| crystal | space group | functional | larger of the electron and hole Fröhlich coupling constants, using r2SCAN phonons |
|---|---|---|---|
| CuGaSeS | I212121 | r2SCAN's bands and phonons, by Fröhlich's formula | 0.4 |